Simulation summary

- amorphous InGaZnO$_4$ with an amorphous SiO$_2$ overlayer (model #2), added Mg atom (bonded to 5 O at 1.98 to 2.45 Å; 4.0 Å into the amorphous InGaZnO4 from the interface) at Mg on Ga's site with added H (charge 0; 4.3 Å into the amorphous InGaZnO4 from the interface) in a stack: r²SCAN ΔSCF on HSE06 geometries (remark: atoms' shifts narrowly missed their lab check; one small model of the interface) core-level Mg 2p binding energy (from the valence band maximum of amorphous InGaZnO4, calibrated to one measured line) 47.86 eV